With DD-r2SCAN, we obtain for Mg on Si's site next to a vacancy of O in alpha-quartz SiO2 (P3221) (in its lowest form at each charge) (remark: not checked against measurements) a lowest of the three principal elastic dipole components, charge -2, Fermi level pinned to the VBM (positive = lattice dilation) of -2.8 eV, a median eigenvalue of Pij for q = -2 and EF = Ev (positive = lattice expansion) of 4.0 eV and a most positive principal value of the elastic dipole tensor for charge state -2, Fermi level pinned at the VBM (positive for an expansive defect) of 6.5 eV.

With HSE, we obtain for Si on B's site next to a vacancy of B in BN (F-43m) (in the lowest form on its migration path) (remark: not checked against measurements) a lowest of the three principal elastic dipole components, charge -2, Fermi level pinned to the VBM (positive = lattice dilation) of 17.1 eV, a median eigenvalue of Pij for q = -2 and EF = Ev (positive = lattice expansion) of 24.3 eV and a most positive principal value of the elastic dipole tensor for charge state -2, Fermi level pinned at the VBM (positive for an expansive defect) of 27.4 eV.

With HSE, we obtain for P on Si's site next to interstitial H in 4H-SiC (P63mc) (in its lowest form at each charge) (remark: the pair may not be bound; not checked against measurements) a lowest of the three principal elastic dipole components, charge +2, Fermi level pinned to the VBM (positive = lattice dilation) of -5.9 eV, a median eigenvalue of Pij for q = +2 and EF = Ev (positive = lattice expansion) of 0.3 eV and a most positive principal value of the elastic dipole tensor for charge state +2, Fermi level pinned at the VBM (positive for an expansive defect) of 4.1 eV.

Calculations on C on Si's site next to interstitial Cr in diamond cubic Si (Fd-3m) (in its lowest form at each charge) with r²SCAN yield a minimum principal component of the elastic dipole tensor for q = 0 (positive = expansive) of -12.5 eV, an intermediate principal elastic dipole component, charge 0 (sign convention: positive = expansive) of -10.1 eV and a highest principal component of the elastic dipole tensor, P_max (charge state 0, positive for expansion of the host) of 6.9 eV.

With r²SCAN, we obtain for a H–W defect pair (Hᵢ–W(Hf)) in monoclinic hafnia (P2₁/c) (minimum-energy configuration at every charge state) (remark: the supercell may bias an open shell's anisotropy; not checked against measurements) a minimum principal component of the elastic dipole tensor for q = 0 (positive = expansive) of -4.6 eV, an intermediate principal elastic dipole component, charge 0 (sign convention: positive = expansive) of -2.1 eV and a highest principal component of the elastic dipole tensor, P_max (charge state 0, positive for expansion of the host) of -0.2 eV.

With DD-r2SCAN, we obtain for a H–Ge defect pair (Hᵢ–Ge(La)) in A-type lanthana (minimum-energy configuration at every charge state) (remark: not checked against measurements) a lowest of the three principal elastic dipole components, charge +2, Fermi level pinned to the VBM (positive = lattice dilation) of -6.9 eV, a median eigenvalue of Pij for q = +2 and EF = Ev (positive = lattice expansion) of -4.6 eV and a most positive principal value of the elastic dipole tensor for charge state +2, Fermi level pinned at the VBM (positive for an expansive defect) of 8.0 eV.

With DD-r2SCAN, we obtain for interstitial F in MgO (Fm-3m) (in the lowest form on its migration path) (remark: not checked against measurements) a lowest of the three principal elastic dipole components, charge +1, Fermi level pinned to the VBM (positive = lattice dilation) of 11.3 eV, a median eigenvalue of Pij for q = +1 and EF = Ev (positive = lattice expansion) of 14.8 eV and a most positive principal value of the elastic dipole tensor for charge state +1, Fermi level pinned at the VBM (positive for an expansive defect) of 22.7 eV.

Calculations on a vacancy–Al defect pair (V(Ti)–Al(Ti)) in alpha-titanium (ground-state configuration along the migration path) with RPBE (remark: a rival form or path lies close; the same calculation in PBEsol missed its lab check) yield a P_min, lowest principal value of the elastic dipole tensor Pij (P > 0 for expansion) of -6.6 eV, an intermediate principal elastic dipole component (sign convention: positive = expansive) of -5.5 eV and a maximum eigenvalue of the elastic dipole tensor Pij (positive = expansive) of -5.1 eV.

Calculations on a vacancy–Ga defect pair (V(O)–Ga(Hf)) in ordered Hf₀.₅Zr₀.₅O₂ (Pc) (ordered alloy, ground-state structure in each charge state) with DD-r2SCAN (remark: the supercell may bias an open shell's anisotropy; not checked against measurements) yield a lowest of the three principal elastic dipole components, charge +2, Fermi level pinned to the VBM (positive = lattice dilation) of -9.4 eV, a median eigenvalue of Pij for q = +2 and EF = Ev (positive = lattice expansion) of -3.3 eV and a most positive principal value of the elastic dipole tensor for charge state +2, Fermi level pinned at the VBM (positive for an expansive defect) of -0.5 eV.

With r²SCAN, we obtain for a vacancy–Ru defect pair (V(Ir)–Ru(Ir)) in iridium (ground-state configuration along the migration path) (remark: a rival form or path lies close; the same calculation in PBEsol missed its lab check) a P_min, lowest principal value of the elastic dipole tensor Pij (P > 0 for expansion) of -14.5 eV, an intermediate principal elastic dipole component (sign convention: positive = expansive) of -14.5 eV and a maximum eigenvalue of the elastic dipole tensor Pij (positive = expansive) of -14.4 eV.

Calculations on interstitial F in InGaZnO4 (P2/m) (with its cations ordered, in its lowest form at each charge) with DD-r2SCAN (remark: the same atoms are lower as another defect; the supercell may bias an open shell's anisotropy; not checked against measurements) yield a lowest of the three principal elastic dipole components, charge +1, Fermi level pinned to the VBM (positive = lattice dilation) of 12.8 eV, a median eigenvalue of Pij for q = +1 and EF = Ev (positive = lattice expansion) of 15.9 eV and a most positive principal value of the elastic dipole tensor for charge state +1, Fermi level pinned at the VBM (positive for an expansive defect) of 19.1 eV.

Calculations on F on O's site next to a vacancy of O in cubic Sc2O3 (Ia-3) (in its lowest form at each charge) with DD-r2SCAN (remark: not checked against measurements) yield a lowest of the three principal elastic dipole components, charge +1, Fermi level pinned to the VBM (positive = lattice dilation) of 0.2 eV, a median eigenvalue of Pij for q = +1 and EF = Ev (positive = lattice expansion) of 0.9 eV and a most positive principal value of the elastic dipole tensor for charge state +1, Fermi level pinned at the VBM (positive for an expansive defect) of 2.5 eV.